First-principles data

At the BEEF-vdW level, In2AsSb (Aem2) (remark: doubtful: it includes the strain energy of another functional's geometry) shows a formation energy of -0.1 eV per atom.